cubic BP, C-on-B substitution (CB), neutral charge state with 1 unpaired electron; DFT (r2SCAN); C displacement from the ideal lattice site 0.00 angstrom